DFT results

With PET-OMat-S (machine-learned potential), we obtain for Si7C (P-43m) a mixing enthalpy (reference states: C and Si, both in space group Fd3̄m) of 160.1 meV per atom.